Simulation summary

At the HISS level, tetragonal NbRuPt2 (P4/mmm) shows a density of states within about 0.4 eV of the Fermi energy of 0.454 states/eV per atom. According to r2SCAN+rVV10, a Pb dopant on an Al site (site 3 of 3) in orthorhombic aluminum tetraoxycarbide (Cmc2_1) (3.12% Pb substitution) has a total spin magnetic moment of the cell of 1 μ_B and a largest single-site spin moment (m_max) of 0.310 μ_B. At the DFT-LDA level, the (10-10) face of hexagonal Zr3NiCu2Al3 (P-62m) (t_film = 16.9 Å) (remark: doubtful: it includes the strain energy of another functional's geometry) shows a surface energy per unit area of 2.26 J m-2. At the DFT (PBEsol) level, a Mn dopant on a Sn site in tetragonal Cu2HgSnTe4 (I-42m) (site fraction 1/4) (remark: doubtful: the moment doesn't fit the electron count, so bands are partly filled on this k-mesh) shows a total spin magnetic moment of the cell of 3.224 μ_B and a largest single-site spin moment (m_max) of 3.751 μ_B. At the r2SCAN+D3(BJ) level, a Te dopant on a S site in tetragonal CaAg2GaS4 (I-42m) (site fraction 1/16) shows a density of states within about 0.4 eV of the Fermi energy of 0.218 states/eV per atom. According to WC, a neutral Hg self-interstitial in orthorhombic BaHgSnS4 (Ama2) (28-site supercell, all Δμ = 0 relative to the elemental phases) (remark: doubtful: it includes the strain energy of another functional's geometry) has an energy of formation of 0.95 eV. At the r2SCAN meta-GGA level, the (101) face of tetragonal Ag2Cu3 (I4/mmm) (t_film = 8.2 Å) shows a nearest-neighbor distance averaged over all atoms of 2.508 Å, a film thickness t from the outermost nuclear positions of 7.190 Å and a smallest interatomic separation of 2.420 Å. According to HSE06 hybrid DFT, the (010) surface of Ga2NP (Cm) (8.8 Å film) has a nearest-neighbor distance averaged over all atoms of 2.020 Å, a film thickness t from the outermost nuclear positions of 7.966 Å and a smallest interatomic separation of 1.852 Å. At the DFT (PBEsol) level, cubic Mg4Hf3ZrRh4Ga4 (P-43m) (remark: doubtful: the k-mesh, or the interpolation on it, may be too coarse) shows a reflectivity at 589 nm of 44.02 %, a n at 589 nm of 3.257 and a k (589 nm) of 2.270. At the HISS level, the (100) surface of Cd2Zn3S5 (C2) (17.6 Å film) shows a calculated bandgap energy of 2.56 eV. At the HSE06 hybrid DFT level, a neutral Zn vacancy defect (next to 4 Se) in trigonal Cd2Zn2SSe3 (P3m1) (32-site supercell) shows a calculated widest DOS gap near the Fermi level EF of 1.915 eV and a calculated occupied-unoccupied gap of 0.000 eV. According to AK13, trigonal Mg2CdHf3N6 (P31m) has a mh* (harmonic average over directions) of 0.602 m0.